## Cu (No. 225), Pt randomly substituted for Cu, c = 12.0/100 per lattice site
DFT-PBEsol results
minimum interatomic distance r_min for Pt-Pt pairs: 2.60 Å
minimum Pt–Cu nearest-neighbor distance: 2.50 Å
minimum interatomic distance r_min for Cu-Cu pairs: 2.45 Å